zinc-blende GaAs, interstitial H atom, charge 0, spin 1/2, about C3v symmetry, nucleus: As with 4 Ga at 2.43 to 2.45 Å, 4.58 Å from the atom with the most spin, mean of 3 alike | DD-PBE0 on HSE06 geometries (remark: this charge is never the stable one) | quadrupole coupling constant e²qQ/h of ⁷⁵As -12.9 MHz | local spin population from Voronoi analysis 0.029 electrons
alpha-quartz SiO$_{2}$ [P3$_{2}$21], pair made of an As-for-Si substitution and a F-for-O substitution, charge +1, spin 1/2, about C1 symmetry, nucleus: As with 3 O at 1.69 to 1.72 Å, part of the defect and with the most spin | PBEsol on HSE06 geometries (remark: this charge is never the stable one) | quadrupole coupling constant e²qQ/h of ⁷⁵As -39.8 MHz | local spin population from Voronoi analysis 0.360 electrons